DFT results

[r²SCAN+D3(BJ)] monoclinic Sb8Se5STe6 in Cm, +1.5% [100] uniaxial strain: directional harmonic mean hole mass ⟨1/mh*⟩⁻¹ = 0.423 m_e, strain energy = 0.495 meV atom⁻¹, uniaxial stress (+ tensile, − compressive) = 0.355 GPa
[r2SCAN meta-GGA] RbIBr in Cm, on the lattice of CsIBr (remark: doubtful): directional harmonic mean hole mass ⟨1/mh*⟩⁻¹ = 0.610 m_e
[rVV10] CH3SiNO in Pnma, on the lattice of CH3GeNO (remark: doubtful): directional harmonic mean hole mass ⟨1/mh*⟩⁻¹ = 3.113 m_e
[BLYP] monoclinic Sr2Pb2Mg2P2BiSb in Cm: directional harmonic mean hole mass ⟨1/mh*⟩⁻¹ = 0.133 m_e
[GAM] orthorhombic Zn8SSe2Te5 in Pmm2: directional harmonic mean hole mass ⟨1/mh*⟩⁻¹ = 0.283 m_e
[DFT (PBEsol)] Pb2AlBiO6 in I4/m: directional harmonic mean hole mass ⟨1/mh*⟩⁻¹ = 0.783 m_e
[HSE06+D3] triclinic C6H6In2F2O4 in P-1, 0.5 GPa (remark: doubtful): directional harmonic mean hole mass ⟨1/mh*⟩⁻¹ = 3.562 m_e
[DFT-LDA] orthorhombic BaSrCdP2 in Cmc21, at the lattice parameters of BaSrZnP2: directional harmonic mean hole mass ⟨1/mh*⟩⁻¹ = 0.310 m_e